DFT results

According to DFT-r2SCAN, Li₂PbO₂ [C2/c, #15] has a formation energy from the elements of -1.6 eV/atom.
According to r²SCAN+rVV10, CuNbF₈ [P2/c, #13] has a formation energy from the elements of -2.7 eV/atom.
According to r²SCAN+U+rVV10, Ni(BF4)F [P-1] has a formation energy from the elements of -2.7 eV/atom.
At the DFT-HSE06 level, Lu₂UZrO₈ [I-4, #82] shows a formation energy from the elements of -3.5 eV/atom.
At the DFT-r2SCAN level, FeNiSi₂ [P2₁, #4] shows a formation energy from the elements of -0.4 eV/atom.
At the DFT-HSE06 level, tetragonal beta-bismuth oxide shows a formation energy from the elements of -1.1 eV/atom. Experimentally, Bi2O3 (monoclinic, P21/c) has a formation enthalpy of -574 kJ/mol (298 K).
At the DFT-r2SCAN level, NaLa₂Lu₃ [P-6m2, #187] shows a formation energy from the elements of 0.1 eV/atom.
According to DFT-r2SCAN, GeTa₂O₆ [Cc, #9] has a formation energy from the elements of -2.7 eV/atom.